formula; symmetry; system; method; cell volume per atom [Å³/atom]
TaNb2WO8; Cmm2; -; PET-OMAD-S (machine-learned potential); 11.6
Be2TaScSn2; P-3m1; at 4 GPa; PBEsol; 16.2